- cubic Ga6Pt7Y4 (Im-3m): r2SCAN meta-GGA computed E_gap 0.00 eV
- tetragonal Cu2Mo3Nb7Ti6 (P4mm), compare: mixture: RPBE against the same mixture RPBE reaction energy for formation from the competing phases 41 meV atom⁻¹